Calculated properties

Compound & Case & Method & Remark & Alloy formation energy referenced to the corresponding YCl and YF sheets [meV atom⁻¹] \\
\hline
Y$_{4}$ClF$_{3}$ & sheet & PBEsol & doubtful: it includes the strain energy of another functional's geometry & -30.60 \\